DFT results

1. K2PdH3Cl (Amm2): PET-MAD-S 1.6 (machine-learned potential) mean atomic volume 19.2 Å^3/atom
2. FeCo4Zn (C2/m): PBEsol mean atomic volume 10.9 Å^3/atom
3. ordered Hf1.5Ti0.5Ni3 (Amm2, orthorhombic): PET-OMat-S (machine-learned potential) mean atomic volume 14.4 Å^3/atom
4. Sn4Au5AgSb4 (P-1, triclinic), at 2 GPa: r2SCAN mean atomic volume 23.9 Å^3/atom